First-principles data

When the (11-20) surface of SrZn2F6 in P-31m (8.0 Å film) is calculated with r2SCAN, the ionization potential is 7.97 eV.